With r2SCAN, we obtain for an O atom (bonded to 2 In, 1 Ga and 1 Zn; 3.38 Å from the defect) at an O vacancy holding one H (charge -1; as H on metal; the missing O was bonded to 2 In and 2 Zn; nearest metals In at 2.2 Å, In at 2.2 Å, Zn at 2.5 Å, Zn at 2.9 Å and Zn at 3.0 Å) in amorphous In-Ga-Zn oxide (In:Ga:Zn = 2:1:2) (remark: not checked against measurements; a learned potential made the glass; it may ionize in a larger cell; metals trap two of the electrons, and in HSE06 such forms are almost never as stable as charge +1; includes a lasting rearrangement of the glass; without the cell's charged background, about 0.2 eV higher per unit of positive charge; with the core hole its sign may differ) an initial-state ΔBE(O 1s) vs. the O mean in the defect-free film of -0.15 eV and an initial-state contribution to the O 1s binding energy shift, referenced to the same atom with no defect present of -0.39 eV.
With HSE06 ΔSCF, we obtain for the mean line of the regular O atoms inside the amorphous SiO2 in a stack of amorphous SiO2 on amorphous InGaZnO4 (remark: one small model of the interface; includes this model's interface dipole) an O 1s binding energy shift relative to the average inside the amorphous InGaZnO$_{4}$ of 1.60 eV.
With HSE06-D3(BJ)//r2SCAN+rVV10, we obtain for a full inhibitor layer of tris(dimethylamino)(methyl)silane (bound by SiMe(NMe2)3 + H* → SiC5H15N2* + C2H7N) on amorphous SiO2 with 4.1 OH per nm² (1.45 nm² cell, 1.4 molecules per nm²) (remark: r2SCAN+rVV10 missed its lab check on layers' densities and losses; one patch of a glass that a learned potential made; the slab has a lower form) a reaction energy per molecule, averaged over the layer of -1.39 eV and a ΔE for re-adding the most weakly bound molecule to the layer of -1.34 eV.
With scalar-relativistic LDA, we obtain for an isolated pair of neutral Cl and Zn atoms (lowest electronic state found, relative to the separate atoms) (remark: not checked against measurements) a pair interaction energy at an interatomic distance of 1.8 Å of -1.660 eV and a pair interaction energy at an interatomic distance of 2 Å of -2.566 eV.
Calculations on an isolated neutral Ti–Os atom pair (lowest electronic state found, relative to the separate atoms) with scalar-relativistic PBE0 (remark: not checked against measurements) yield a pair interaction energy at an interatomic distance of 0.7 Å of 663.6 eV, a pair interaction energy at an interatomic distance of 0.8 Å of 375.7 eV and a pair interaction energy at an interatomic distance of 0.9 Å of 216.5 eV.
Calculations on the reaction cyclo[CH2CH2CH2CHCHCH]* → chd* + H* on Si-terminated TiSi(210) (axes b < c < a) (chd: 1,3-cyclohexadiene) with optB88-vdW//rev-vdW-DF2 (remark: the same calculation in rev-vdW-DF2 missed its lab check) yield an E$_{TS}$ − E$_{IS}$, with the adsorbed reactant as initial state of 0.91 eV.
With HISS, we obtain for a near-interface N dangling bond back-bonded to two Si and one Ga for Si$_{3}$N$_{4}$ on polar GaN faces (1.3 Å into the amorphous Si3N4 from interface 1, the Ga face, (0001), of GaN against Si3N4, total charge 0, reaction: N-H + H′2 → N-H′ + HH′) (remark: one path at one site in one model; an end point may not be fully relaxed; the path dips below its end; not checked against measurements) an energy of the final configuration relative to an isolated uncharged passivated centre and one H$_{2}$ molecule in vacuum of 1.27 eV.
With rev-vdW-DF2, we obtain for an ordered monolayer of the alcohol C12H26O (R-OH → RO* + ½ H2, R = dodecyl) on (110) face of bare molybdenum (3.58 molecules per nm², 1 per cell) (remark: this kind of calculation missed its lab check; such tilts were far too large) a tail tilt angle θ from the surface normal of 51 °.
Calculations on titanium on an aluminum site at a coherent twin boundary (CTB) on (111) in Al (Fm-3m) (relative to its site in the bulk) with PBEsol on rescaled r2SCAN geometries (VASP) (remark: not checked against measurements; the reference site may not be converged) yield a site energy at 0.0 Å from the fault center (hexagonal stacking) of -0.006 eV and an E$_{seg}$ (cubic stacking, 2.3 Å from the fault midplane) of 0.084 eV.
With LDA, we obtain for B3-type GaN with cation-site occupancies of 16.7% Mg and 16.7% Hf (stress-free, one quasi-random Ga32Mg8Hf8N48 cell) (remark: not checked against measurements) an a of 4.561 Å.
With r2SCAN+rVV10, we obtain for Hf$_{0.5}$Zr$_{0.5}$O$_{2}$:Be (Pca2₁, 3.12% cation-site substitution, 1.56% of O sites vacant for charge balance) ((001) film at +2% biaxial strain, one quasi-random Zr16Hf15BeO63 cell) (remark: not checked against measurements) an average low-frequency dielectric constant at constant strain of 24.8, a film k value (static, out-of-plane, fixed strain) of 25.9, a direction-averaged optical permittivity of 4.79, a static k value along the long a-axis at fixed strain of 20.6, a low-frequency dielectric constant along [010], clamped cell of 28.0 and a static dielectric tensor component ε$_{33}$ at fixed strain, with 3 along the polar axis c of 25.9.
With HSE06, we obtain for Cu migration by the interstitial mechanism in monoclinic HfO2 (P21/c) (path: the lowest for long-range travel within one plane, charge +1) (remark: not checked against measurements) a migration barrier of 1.89 eV, a pressure derivative of the migration barrier, dE_m/dP of 7.0 Å³, a biaxial strain sensitivity of the activation energy for migration, (001) plane, tension positive of -126 meV/% and a dE_m/dε (uniaxial stress ∥ [100], tensile ε > 0) of -32 meV/%.
Calculations on Ca single atom on defective free-standing 1H-MoS$_{2}$ monolayer with a seven-atom vacancy (1 Mo + its 6 S neighbours) (where it lands, in a periodic sheet of 74 atoms) with HSE06+rVV10 on r2SCAN+rVV10 geometries yield a highest occupied eigenvalue aligned to the electrostatic vacuum potential on the atom's side of -5.90 eV and an ε$_{LUMO}$ relative to E$_{vac}$ on the atom's side of -5.02 eV.
With B2GP-PLYP-D3(BJ)//ωB97X-D3(BJ), we obtain for formation of a rearranged MoHCl⁺ ion via e⁻ + MoHCl$_{2}$ → MoHCl⁺ + Cl + 2e⁻ in the gas phase (remark: not checked against measurements) a minimum energy thermochemically required for the reaction at 0 K of 12.05 eV.
Calculations on a Zn atom (with a share of the trapped electrons; neighbours O at 1.95, 1.96 and 2.07 Å; nearest metal In at 2.58 Å; 3.04 Å from the defect) at interstitial H (charge -1; as a hydroxyl; nearest metals Zn at 2.3 Å, Zn at 2.4 Å, Zn at 2.5 Å, In at 2.8 Å and Zn at 3.0 Å) in amorphous In-Zn-O with In:Zn = 1:2 with HSE06 on r2SCAN geometries (remark: such values missed their lab check; a learned potential made the glass; metals trap two of the electrons, and in HSE06 such forms are almost never as stable as charge +1) yield a C_Q (e²qQ/h) of ⁶⁷Zn of 15.6 MHz and an EFG asymmetry parameter η of 0.55.
Calculations on an In atom (bonded to 5 O; to 6 O without the defect; 2.28 Å from the defect) at an O vacancy (charge 0; the missing O was bonded to 4 In; nearest metals In at 1.9 Å, In at 2.1 Å, In at 2.3 Å, In at 3.0 Å and Ga at 3.2 Å) in amorphous In-Ga-O with In:Ga = 3:1 with LAK on r2SCAN geometries (remark: such values missed their lab check, which had only other elements; a learned potential made the glass; it may ionize in a larger cell) yield a ¹¹⁵In C_Q of 118 MHz.
With PBEsol + Boltzmann transport with a constant mean free path, we obtain for Re$_{3}$B (Cmcm) (r2SCAN structure, axes a < c < b) (remark: the same calculation in r2SCAN missed its lab check; so anisotropic that a polycrystal's value can lie far from the mean) a single-band carrier concentration at 295 K from the absolute value of the mean R$_{H}$ of 5.28 ×10²² cm⁻³ and a Hall-effect mobility at 295 K per nm of carrier mean free path of 1.27 cm²/(V s).
Calculations on the gas-phase dissociation SiMe3(SMe) → SiMe2(SMe) + CH3 with CCSD(T)//ωB97X-D3(BJ) (remark: not checked against measurements) yield a BDE at 0 K of 3.86 eV.
Calculations on an H atom (of a hydroxyl; nearest O at 1.002 and 1.69 Å; its O has In at 2.09 Å (which has 6 O), In at 2.15 Å (6 O)) at interstitial H (charge +1; as a hydroxyl; nearest metals In at 2.5 Å, In at 2.5 Å, In at 3.0 Å, In at 3.0 Å and In at 3.0 Å) in a-In–Ga–Zn–O with cation ratio In:Ga:Zn = 5:1:3 with r2SCAN (remark: such values missed their lab check, which had only other elements; a learned potential made the glass) yield a ²H quadrupolar coupling constant (C_Q) of 0.190 MHz and an EFG asymmetry parameter η of 0.12.
Calculations on the gas-phase dissociative ionization e⁻ + Mn(MeCp) → Mn⁺ + MeCp + 2 e⁻ with ωB97M-V//ωB97X-D3(BJ) (remark: not checked against measurements) yield a minimum energy thermochemically required for the reaction at 0 K of 9.63 eV.
With r2SCAN+rVV10, we obtain for EtOH adsorbed on Si(111), with one CH3 on each top Si atom (coverage 0.87 per nm², intact) a surface deformation energy of 0.00 eV, an adsorbate distortion energy of 0.00 eV, an interaction energy of the deformed adsorbate and surface of -0.24 eV and an adsorption energy contribution from nonlocal vdW correlation of -0.14 eV.
With PBEsol + Boltzmann transport, we obtain for I4/mmm Pt2Si(112) with a flat, clean surface (primitive surface cell) (remark: the same calculation in r2SCAN missed its lab check on pure metals) a surface diffuseness 1 − p (0 = fully specular) of 0.750, a resistivity increase due to surface scattering times film thickness, per surface, for thick films, averaged over the direction of current flow of 22.64 μΩ cm nm, a dρ/d(1/t) per surface in the thick-film limit, J ∥ [11-1] of 19.58 μΩ cm nm, a dρ/d(1/t) per surface in the thick-film limit, J ∥ [1-10] of 25.69 μΩ cm nm, a diffuse fraction (1 − p) for the unrelaxed atomic positions, 0 for mirror-like reflection of 0.766 and a resistivity increase due to surface scattering times film thickness, per surface, for thick films with specularity set to zero of 30.19 μΩ cm nm.
With optB88-vdW//rev-vdW-DF2, we obtain for the reaction cyclo[C(CCH)CCHCHCH]* → cyclo[C(C)CCHCHCH]* + CH* on Ni/Si-terminated NiSi(111) (remark: not checked against measurements; the surface itself rearranges) a ΔE of reaction with adsorbates at infinite separation of 0.52 eV.
Calculations on BCl$_{3}$ on Si$_{0.5}$Ge$_{0.5}$(100)-(2×1):Cl, one Cl on every dimer atom (coverage 0.82 per nm², intact) with HSE06-D3//r2SCAN+rVV10 (remark: not checked against measurements; one random arrangement of the alloy) yield an E$_{ads}$ (negative for stable adsorption) of -0.31 eV.